First-principles data

crystal, symmetry, system, method, remark, result
vanadium disulfide (VS₂), -, isolated sheet, DFT-PBEsol, -, mean in-plane stiffness (2D Young's modulus) 97.50 N/m; maximum atom-resolved spin moment 0.532 μB
Ni₆BPb₂, "P6̄2m, no. 189", -, DFT-r2SCAN, -, formation energy 0.08 eV per atom
GaAl₄PAs₄, "R3m, no. 160", -, GFN1-xTB (tight binding), -, lowest zone-center optical phonon frequency (negative if imaginary) 38.00 cm^-1
Y₂CoZn₄Pb₄, "Pmm2, no. 25", -, PET-OMat-S (machine-learned potential), -, polycrystalline shear modulus in the Voigt-Reuss-Hill approximation 23.73 GPa; VRH Young's modulus 62.60 GPa
ordered Hf₀.₄Zr₀.₆O₂, "R3̄m, no. 166", at 2 GPa, DFT (LDA), -, calculated E_g^dir 3.668 eV
ordered Sn₀.₅Ge₀.₅, "P6₃/mmc, no. 194", -, DFT-r2SCAN, doubtful: it includes the strain energy of another functional's geometry, energy difference ΔE with respect to the I4̄m2 phase 21.05 meV/atom
indium antimonide (InSb), "P4/mmm, no. 123", started as P4/mmm, DFT-PBE, -, density of electronic states g(E) within roughly 0.2 eV on either side of the Fermi level 0.543 states/eV per atom; mean Fermi speed 9.496 10⁵ m/s
SnSrHf2O6, P4/mmm, -, DFT (LDA), -, harmonic mean of the directional hole effective masses 0.484 m₀
In₃N₂P, "Cm, no. 8", +1.8% shear strain between [001] and [010], DFT-PBE, -, average distance from each atom to its closest neighbor 2.254 angstrom; minimum distance from P to its nearest neighbors 2.457 angstrom; maximum first-shell P–neighbour separation r_max 2.539 angstrom
γ'-MoC, P63/mmc, -, DFT (LDA), -, density of electronic states g(E) within roughly 0.2 eV on either side of the Fermi level 0.328 states/eV per atom
MgZnGe₂O₆, "R3, no. 146", "-2.4% uniaxial strain along [11-20], other dimensions held", HSE06@PBE, -, calculated E_g^dir 5.146 eV
InSc₂AlN₄, "P4̄m2, no. 115", +1.5% biaxial strain in the (001) plane, DFT-PBEsol, -, strain component in the direction normal to (001) -2.626 %